First-principles data

compound; space group; case; method; result
NiGeO3; Pbca; (210) surface plane; r2SCAN+U; surface energy 1.01 J/m2
Y2ZrB6; P6/mmm; -; r²SCAN; "density 5.38 g/cm³; energy above competing phases 5 meV/atom; cohesive energy 6.44 eV/atom; states at Fermi level 0.26 per eV per atom"
Mg6ZnBe5Si6O24; P1; -; HSE06; calculated band gap 6.48 eV
Zn3AlSbTe3; Pmn21; -; r²SCAN; "shear modulus 27 GPa; Young's modulus 68 GPa"